Computed values

Y4Au4Si3Ge (space group Cm, monoclinic)
functional: r2SCAN+SOC
remark: doubtful: it includes the strain energy of another functional's geometry
alloy formation enthalpy from the P63mc parent compounds YAuSi and YAuGe: 5.845 meV/atom